{"compound": "N-covered Ni(100) at a coverage of 12.5 N atoms/nm², starting from the clean surface", "system": "reaction NH3(g) → N(surface) + 3/2 H2(g), surface area of 0.96 nm² per cell", "method": "r2SCAN+rVV10", "remark": "this method missed its lab check; a lower structure may exist; a rebuilt layer, which a real surface needn't reach; its electronic state is in doubt; the slab may be too thin", "average ΔE of reaction over the coverage range from zero to the present coverage [eV]": 0.47}
{"compound": "rearranged form of bare monoclinic HfO2(001), after adsorbing 8.5 HCl per nm²", "system": "reaction HCl(g) → HCl(surface, split or whole), 1.05 nm² cell", "method": "RPBE//r2SCAN+rVV10", "remark": "not checked against measurements; a rebuilt layer, which a real surface needn't reach", "average ΔE of reaction over the coverage range from zero to the present coverage [eV]": -0.56, "mean reaction energy between 5.7 nm⁻² and this coverage [eV]": -0.19}
{"compound": "bixbyite-type In2O3(111) with 1.7 HBr per nm² adsorbed on the clean surface", "system": "reaction HBr(g) → HBr(surface, split or whole), surface area of 1.78 nm² per cell", "method": "RPBE//r2SCAN+rVV10", "remark": "not checked against measurements", "average ΔE of reaction over the coverage range from zero to the present coverage [eV]": -1.96, "mean reaction energy between 0.6 nm⁻² and this coverage [eV]": -1.91}
{"compound": "Cl-covered Pt(111) at a coverage of 15.0 Cl atoms/nm², starting from the clean surface", "system": "reaction HCl(g) → Cl(surface) + 1/2 H2(g), surface area of 0.80 nm² per cell", "method": "RPBE//r2SCAN+rVV10", "remark": "r2SCAN+rVV10 missed its lab check; a rebuilt layer, which a real surface needn't reach; r2SCAN+rVV10's magnetism here may be an artefact", "average ΔE of reaction over the coverage range from zero to the present coverage [eV]": 0.34}
{"compound": "rearranged form of bare C54-TiSi2(001), after adsorbing 5.1 H per nm²", "system": "reaction H(g) → H(surface), surface area of 1.57 nm² per cell", "method": "rev-vdW-DF2//r2SCAN+rVV10", "remark": "not checked against measurements", "average ΔE of reaction over the coverage range from zero to the present coverage [eV]": -2.60}
{"compound": "clean InP(110) surface after uptake of 10.9 H atoms/nm²", "system": "reaction H(g) → H(surface), surface area of 1.47 nm² per cell", "method": "HSE06//r2SCAN+rVV10", "remark": "r2SCAN+rVV10 missed its lab check on metals; a rebuilt layer, which a real surface needn't reach", "average ΔE of reaction over the coverage range from zero to the present coverage [eV]": -2.35}
{"compound": "F-covered Al(110) at a coverage of 8.9 F atoms/nm², starting from the clean surface", "system": "reaction 1/2 F2(g) → F(surface), surface area of 0.90 nm² per cell", "method": "RPBE//r2SCAN+rVV10", "remark": "r2SCAN+rVV10 missed its lab check; a rebuilt layer, which a real surface needn't reach", "average ΔE of reaction over the coverage range from zero to the present coverage [eV]": -4.26, "mean reaction energy between 6.7 nm⁻² and this coverage [eV]": -4.28}
{"compound": "initially bare α-quartz SiO2(0001), closed by siloxane bridges, after replacing 3.5 O per nm² by 2 F each", "system": "reaction O(surface) + 2 HF(g) → 2 F(surface) + H2O(g), 1.44 nm² cell", "method": "RPBE//r2SCAN+rVV10", "remark": "not checked against measurements; a rebuilt layer, which a real surface needn't reach", "average ΔE of reaction over the coverage range from zero to the present coverage [eV]": -1.51, "mean reaction energy between 2.8 nm⁻² and this coverage [eV]": -2.41}
{"compound": "clean AlN(10-10) surface after uptake of 19.4 F atoms/nm²", "system": "reaction HF(g) → F(surface) + 1/2 H2(g), surface area of 0.93 nm² per cell", "method": "RPBE//r2SCAN+rVV10", "remark": "not checked against measurements; a rebuilt layer, which a real surface needn't reach", "average ΔE of reaction over the coverage range from zero to the present coverage [eV]": -0.72}
{"compound": "2×1 dimer-reconstructed (100) face of Si0.5Ge0.5, with one H bonded to each dimer atom, once it has adsorbed 13.1 × 10¹⁴ O cm⁻²", "system": "reaction H2O(g) → O(surface) + H2(g), surface area of 1.23 nm² per cell", "method": "r2SCAN+rVV10", "remark": "this method missed its lab check on metals; a rebuilt layer, which a real surface needn't reach; one random arrangement of the alloy", "average ΔE of reaction over the coverage range from zero to the present coverage [eV]": -1.38}
{"compound": "F-covered Mo(100) at a coverage of 30.3 F atoms/nm², starting from the clean surface", "system": "reaction 1/2 F2(g) → F(surface), surface area of 0.79 nm² per cell", "method": "RPBE//r2SCAN+rVV10", "remark": "r2SCAN+rVV10 missed its lab check; a rebuilt layer, which a real surface needn't reach; its electronic state is in doubt; r2SCAN+rVV10's magnetism here may be an artefact", "average ΔE of reaction over the coverage range from zero to the present coverage [eV]": -3.20, "mean reaction energy between 20.2 nm⁻² and this coverage [eV]": -2.94}
{"compound": "Si(111), with one Cl on each top Si atom, after adsorbing 5.2 Cl per nm²", "system": "reaction HCl(g) → Cl(surface) + 1/2 H2(g), 1.15 nm² cell", "method": "RPBE//r2SCAN+rVV10", "remark": "r2SCAN+rVV10 missed its lab check on metals; a rebuilt layer, which a real surface needn't reach", "average ΔE of reaction over the coverage range from zero to the present coverage [eV]": 0.19}
{"compound": "I-covered Cu(100) at a coverage of 3.9 I atoms/nm², starting from the clean surface", "system": "reaction HI(g) → I(surface) + 1/2 H2(g), surface area of 1.01 nm² per cell", "method": "r2SCAN+rVV10", "remark": "this method missed its lab check", "average ΔE of reaction over the coverage range from zero to the present coverage [eV]": -2.26}
{"compound": "initially bare m-ZrO2(-111) after adsorption of 6.8 HF/nm²", "system": "reaction HF(g) → HF(surface, split or whole), surface area of 1.33 nm² per cell", "method": "r2SCAN+rVV10", "remark": "not checked against measurements; a rebuilt layer, which a real surface needn't reach", "average ΔE of reaction over the coverage range from zero to the present coverage [eV]": -1.84, "mean reaction energy between 5.3 nm⁻² and this coverage [eV]": -1.65}
{"compound": "rearranged form of amorphous Si3N4 with F and NH, after replacing 1.7 N per nm² by 3 F each", "system": "reaction N(surface) + 3 HF(g) → 3 F(surface) + NH3(g), surface area of 1.16 nm² per cell", "method": "r2SCAN+rVV10", "remark": "not checked against measurements; a rebuilt layer, which a real surface needn't reach; its edge-sharing tetrahedra may be unusually reactive; one patch of a glass that a learned potential made", "average ΔE of reaction over the coverage range from zero to the present coverage [eV]": -4.38, "mean reaction energy between 0.9 nm⁻² and this coverage [eV]": -3.98}
{"compound": "wurtzite ZnO(10-10) with 11.9 H/nm² adsorbed on the bare surface", "system": "reaction 1/2 H2(g) → H(surface), surface area of 1.34 nm² per cell", "method": "RPBE//r2SCAN+rVV10", "remark": "not checked against measurements", "average ΔE of reaction over the coverage range from zero to the present coverage [eV]": -0.18, "mean reaction energy between 8.9 nm⁻² and this coverage [eV]": -0.06}